Si, niobium at a substitutional site (Nb(Si)), lowest-energy configuration for each charge state | HSE06 | ΔE^f (q = 0, hydrostatic, ΔV/V0 = -1.5%) 94 meV | ΔE^f (q = 0, hydrostatic, ΔV/V0 = +1.5%) -92 meV | formation energy relative to the unstrained crystal at -2% biaxial strain in the (001) plane, most stable orientation, defect charge 0 38 meV | formation energy relative to the unstrained crystal at +2% biaxial strain in the (001) plane, most stable orientation, defect charge 0 -228 meV | change in defect formation energy at -1% strain under uniaxial stress along [110] for charge state 0, most favorable orientation 9 meV | change in defect formation energy at +1% strain under uniaxial stress along [110] for charge state 0, most favorable orientation -50 meV
AlN, silicon–nitrogen complex (Si(Al)–N(i)), lowest-energy configuration for each charge state | HSE06 (remark: the pair may not be bound; not checked against measurements) | change in defect formation energy at -1.5% volumetric strain under hydrostatic deformation, charge state +2, Fermi level at the VBM 185 meV | change in defect formation energy at +1.5% volumetric strain under hydrostatic deformation, charge state +2, Fermi level at the VBM -178 meV | change in defect formation energy at -2% biaxial strain in the (001) plane for charge state +2, with the Fermi level at the VBM 109 meV | change in defect formation energy at +2% biaxial strain in the (001) plane for charge state +2, with the Fermi level at the VBM -84 meV | change in defect formation energy at -1% strain under uniaxial stress along [100] for charge state +2, most favorable orientation, Fermi level at the VBM -60 meV | change in defect formation energy at +1% strain under uniaxial stress along [100] for charge state +2, most favorable orientation, Fermi level at the VBM -45 meV
monoclinic HfO2 [P21/c], nickel incorporated on the hafnium sublattice (Ni(Hf)), lowest-energy configuration for each charge state | HSE06 (remark: the spin is unsure; the supercell may bias an open shell's anisotropy; not checked against measurements) | ΔE^f (q = 0, hydrostatic, ΔV/V0 = -1.5%) -26 meV | ΔE^f (q = 0, hydrostatic, ΔV/V0 = +1.5%) 32 meV | formation energy at -2% (001) biaxial strain relative to the unstrained crystal, q = 0 -257 meV | formation energy at +2% (001) biaxial strain relative to the unstrained crystal, q = 0 141 meV | ΔE^f (q = 0, σ ∥ [100], ε = -1%) 2 meV | ΔE^f (q = 0, σ ∥ [100], ε = +1%) -2 meV
α-quartz SiO2, boron–boron complex (B(Si)–B(Si)), lowest-energy configuration for each charge state | HSE06 (remark: the pair may not be bound; not checked against measurements) | change in defect formation energy at -1.5% volumetric strain under hydrostatic deformation, charge state -2, Fermi level at the VBM -91 meV | change in defect formation energy at +1.5% volumetric strain under hydrostatic deformation, charge state -2, Fermi level at the VBM 83 meV | change in defect formation energy at -2% biaxial strain in the (001) plane for charge state -2, with the Fermi level at the VBM -193 meV | change in defect formation energy at +2% biaxial strain in the (001) plane for charge state -2, with the Fermi level at the VBM 144 meV | change in defect formation energy at -1% strain under uniaxial stress along [100] for charge state -2, most favorable orientation, Fermi level at the VBM -64 meV | change in defect formation energy at +1% strain under uniaxial stress along [100] for charge state -2, most favorable orientation, Fermi level at the VBM 10 meV
GaN, aluminum–hydrogen complex (Al(Ga)–H(i)), lowest-energy configuration for each charge state | HSE06 (remark: not checked against measurements) | change in defect formation energy at -1.5% volumetric strain under hydrostatic deformation, charge state -1, Fermi level at the VBM 31 meV | change in defect formation energy at +1.5% volumetric strain under hydrostatic deformation, charge state -1, Fermi level at the VBM -32 meV | change in defect formation energy at -2% biaxial strain in the (001) plane for charge state -1, with the Fermi level at the VBM -84 meV | change in defect formation energy at +2% biaxial strain in the (001) plane for charge state -1, with the Fermi level at the VBM -88 meV | change in defect formation energy at -1% strain under uniaxial stress along [100] for charge state -1, most favorable orientation, Fermi level at the VBM -52 meV | change in defect formation energy at +1% strain under uniaxial stress along [100] for charge state -1, most favorable orientation, Fermi level at the VBM -33 meV
4H-SiC, iron in an interstitial position (Fe(i)), lowest-energy configuration for each charge state | HSE06 (remark: not checked against measurements) | change in defect formation energy at -1.5% volumetric strain under hydrostatic deformation, charge state +1, Fermi level at the VBM 205 meV | change in defect formation energy at +1.5% volumetric strain under hydrostatic deformation, charge state +1, Fermi level at the VBM -197 meV | change in defect formation energy at -2% biaxial strain in the (001) plane for charge state +1, with the Fermi level at the VBM 649 meV | change in defect formation energy at +2% biaxial strain in the (001) plane for charge state +1, with the Fermi level at the VBM -425 meV | formation energy change ΔE_form at the VBM for defect charge +1 (uniaxial stress ∥ [100], -1% strain) 175 meV | formation energy change ΔE_form at the VBM for defect charge +1 (uniaxial stress ∥ [100], +1% strain) -71 meV